DFT results

We ran r2SCAN on LaMoN3 (space group P21/m) (-2% biaxial strain in the (001) plane) and found that its average electron effective mass is 0.83 m0.

We ran PET-OMat-S (machine-learned potential) on niobium molybdenum boride (NbMoB) (space group Cmcm, orthorhombic) and found that its formation energy from the elements is -0.5 eV per atom.

When calcium gold phosphide (CaAuP) (space group I$\bar{4}$m2, tetragonal) is calculated with r2SCAN, the compression modulus is 80 GPa.

We ran PBEsol on Sc$_2$MnTeO$_8$ (space group Cmmm, orthorhombic) (opposite spins on successive (010) layers) and found that its average volume per atom is 11 Å³/atom.

When ordered Hf$_{0.8}$Zr$_{0.2}$Ag (space group P4/mmm, tetragonal) is calculated with r2SCAN, the density is 11.56 g/cm^3, the a-axis length is 3.033 Å, the c is 21.00 Å and the average distance from the Hf site to its 8 nearest neighbors is 2.992 Å.

We ran r2SCAN on manganese silicide (MnSi$_2$) (space group P4/mmm, tetragonal) and found that its average volume per atom is 13 Å³/atom.

We ran SevenNet-0 (machine-learned potential) on BaTl$_2$Se$_2$O$_8$ (space group R$\bar{3}$m, rhombohedral) and found that its average volume per atom is 18 Å³/atom.

We ran SevenNet-l3i5 (machine-learned potential) on Mg2AgO6I (space group R3) and found that its average volume per atom is 12 Å³/atom.

We ran SevenNet-0 (machine-learned potential) on CoPt$_2$Pd$_3$ intermetallic (space group R32, rhombohedral) and found that its stiffness matrix element C44 is 43.56 GPa, its polycrystalline Poisson's ratio ν (Hill average) is 0.378, its v$_L$ (polycrystal) is 4.179 km/s, its polycrystalline transverse sound velocity is 1.852 km/s and its θ$_D$ from elastic constants is 252.8 K.

When vanadium telluride (VTe) (space group Cmcm, orthorhombic) (biaxially strained by +1% in the (001) plane) is calculated with PBEsol+DMFT, the largest long-lived d-shell local moment in the paramagnetic state is 2.581 Bohr magnetons and the largest instantaneous d-shell moment m$_{inst}$ is 2.887 Bohr magnetons.

We ran r2SCAN-L on Mn2CoPb (space group F-43m) and found that its average volume per atom is 16 Å³/atom.

When TaCu2 (space group Fd-3m) is calculated with PBEsol, the average volume per atom is 13 Å³/atom.